First-principles data

Crystal, Space group, System, measured, Functional, Remark, E_surf [J/m2]
InAl2GaAs3Sb, Cm, "(010) surface, 6.2 Å film", -, PET-OMAD-S (machine-learned potential), -, 0.6
Pt2Si3, P63/mmc, "(0001) surface, 18.2 Å film", -, MACE-MPA-0 (machine-learned potential), -, 1.3
Mn2FeSn, "Ama2, orthorhombic", "(100) face, 4.3 Å film", -, DFT (PBE), doubtful, 1.3
MnFe2Si, "Fm-3m, cubic", "(110) face, 7.7 Å film", -, MACE-MPA-0 (machine-learned potential), -, 2.2
θ-Al2Cu, "I4/mcm, tetragonal", "(100) face, 9.1 Å film", -, PBEsol+D3(BJ), doubtful: it includes the strain energy of another functional's geometry, 2.0
ordered Mg0.75Zn0.25O, "P4/mmm, tetragonal", "(110) face, 6.4 Å film", -, PBE+D3(BJ), doubtful: it includes the strain energy of another functional's geometry, 1.4
calcium diazenide (CaN2), "I4/mmm, tetragonal", "(100) face, 7.1 Å film", -, PET-OMat-S (machine-learned potential), -, 0.6
ZrTiO4, I-4m2, "(100) surface, 3.9 Å film", -, DFT (PBEsol), doubtful: it includes the strain energy of another functional's geometry, 0.6
AgAl6, "R-3, rhombohedral", "(11-20) face, 7.5 Å film", -, PET-MAD-S 1.6 (machine-learned potential), -, 1.1
nickel monosilicide (NiSi), "Pmmn, orthorhombic", "(001) face, 18.7 Å film", -, r2SCAN meta-GGA, -, 2.0
C40 vanadium disilicide, -, "(0001) face, 6.4 Å film", -, r2SCAN meta-GGA, doubtful: it includes the strain energy of another functional's geometry, 2.1
L12 Fe3Ni, -, "(111) face, 4.0 Å film", -, DFT (PBEsol), -, 2.5
RuTi, Pm-3m, "(110) surface, 8.6 Å film", -, DFT-LDA, -, 3.0
CuAl, P4/mmm, "(110) surface, 6.2 Å film", -, revPBE, doubtful: it includes the strain energy of another functional's geometry, 1.0
thortveitite-type Mg2As2O7, C2/m, "(110) surface, 10.2 Å film", -, revTPSS, doubtful: it includes the strain energy of another functional's geometry, 0.5
potassium metal (K), "Im-3m, cubic", "(001) face, 5.2 Å film", "K (bcc, Im-3m): mean surface energy = 0.149 J/m²", AM05, -, 0.1
KO3Br, "R3m, rhombohedral", "(11-20) face, 8.9 Å film", -, DFT (PBEsol), -, 0.2
NiCu2, "C2/m, monoclinic", "(100) face, 15.2 Å film", -, SevenNet-l3i5 (machine-learned potential), -, 2.0
iron palladium (FePd), "R-3m, rhombohedral", "(11-20) face, 5.4 Å film", -, DFT (PBE), -, 1.6
NaAg2SbS4, I-42m, "(100) surface, 12.1 Å film", -, PET-OMAD-S (machine-learned potential), -, 0.3
ordered Mg0.5Cd0.5Se, "P3m1, trigonal", "(11-20) face, 6.4 Å film", -, PET-OMAD-S (machine-learned potential), -, 0.4
gold (Au), "Im-3m, cubic", "(110) face, 4.6 Å film", "Au (fcc, Fm-3m): mean surface energy = 1.4 J/m²", r2SCAN meta-GGA, doubtful: it includes the strain energy of another functional's geometry, 0.9
PtNiSi2, "P4mm, tetragonal", "(110) face, 6.9 Å film", -, DFT (PBEsol), -, 1.0
zirconium mononitride (ZrN), "P6_3/mmc, hexagonal", "(10-10) face, 8.2 Å film", -, r2SCAN meta-GGA, doubtful: it includes the strain energy of another functional's geometry, 2.2
L12 TaCo3, "Pm-3m, cubic", "(111) face, 6.2 Å film", -, r2SCAN meta-GGA, -, 3.1
TaMo, "Cmmm, orthorhombic", "(010) face, 9.3 Å film", -, DFT-LDA, doubtful: it includes the strain energy of another functional's geometry, 3.0
GeSiN2O, Cc, "(010) surface, 11.3 Å film", -, DFT (PBEsol), -, 1.9
HfTi2, C2/m, "(110) surface, 5.7 Å film", -, PET-OMat-S (machine-learned potential), -, 1.8
TiSiO4, Cmmm, "(100) surface, 9.4 Å film", -, SevenNet-0 (machine-learned potential), -, 0.7
Mn3Sn, "P6_3/mmc, hexagonal", "(0001) face, 6.4 Å film", -, SevenNet-l3i5 (machine-learned potential), -, 1.2
BaPb, "Cmcm, orthorhombic", "(010) face, 6.5 Å film", -, DFT (PBE), -, 0.2
MoNi, P4/mmm, "(110) surface, 7.4 Å film", -, rSCAN, doubtful: it includes the strain energy of another functional's geometry, 2.6